Computed values

With DFT-PBE, we obtain for NiRu3Si8 (R-3m, rhombohedral) (with the lattice vectors of Co3NiSi8) a theoretical bandgap of 0.00 eV.
Calculations on NiPtCoFe (Pm, monoclinic) with DFT-PBEsol yield a mean atomic volume of 11.9 Å³ per atom.
Calculations on ordered Sn0.5Si0.5O2 (Cmmm, orthorhombic) ((100) biaxial strain, ε = +0.8%) with r2SCAN+D3(BJ) yield a theoretical bandgap of 2.38 eV.
With DFT-r2SCAN, we obtain for Mg2Cd2SeTe3 (Cm) (-1.6% uniaxial strain along [001]) a cell parameter a of 16.68 Å, a lattice parameter b of 4.555 Å, a lattice parameter c of 7.689 Å, a theoretical density of 4.702 g/cm^3, a mean nearest-neighbour (NN) spacing of 2.711 Å and a shortest Se–X distance (X in the first shell) of 2.635 Å.
Calculations on SbAsP2 (P1) (+4.5% shear strain between [010] and [100]) with PBE+D3(BJ) yield an energy relative to the unstrained structure of 9.699 meV per atom and a τ of 3.216 GPa.
With PBE+D3(BJ), we obtain for Bi2SSeTe (R3m) a mean atomic volume of 28.8 Å³ per atom.
Calculations on LuYO3 (R32, rhombohedral) ((11-20) biaxial strain, ε = -1%) with DFT-PBE yield a cell parameter a of 5.715 Å, a lattice parameter c of 14.96 Å, a theoretical density of 7.280 g/cm^3, a mean nearest-neighbour (NN) spacing of 2.213 Å, a shortest O–X distance (X in the first shell) of 2.203 Å and a longest O–neighbour distance in the first coordination sphere of 2.367 Å.
With DFT-PBE, we obtain for Ni2CoSi6 (P-3m1, trigonal) ((0001) biaxial strain, ε = +0.5%) a theoretical bandgap of 0.00 eV.
With SevenNet-l3i5+D3(BJ) (machine-learned potential), we obtain for AlGa2As3 (I-4m2, tetragonal) (+2% [110] uniaxial strain) a mean atomic volume of 23.1 Å³ per atom.
Calculations on NbScGe2Te2 (P4mm, tetragonal) with DFT-PBEsol yield a theoretical density of 7.373 g/cm^3, a mean nearest-neighbour (NN) spacing of 2.803 Å, a cell parameter a of 3.798 Å, a lattice parameter c of 8.407 Å and an average of the 9 shortest interatomic distances from the Nb site of 2.870 Å.
With PET-MAD-S 1.6 (machine-learned potential), we obtain for Hf2ZrTiN4 (Pmm2) (+1% biaxial strain in the (001) plane) an energy relative to the unstrained structure of 3.080 meV per atom and a mean in-plane normal stress in the tension-positive convention of 4.293 GPa.
Calculations on VLu (R-3m, rhombohedral) (with the lattice vectors of ScV) with DFT (LDA) (remark: doubtful) yield a theoretical bandgap of 0.00 eV.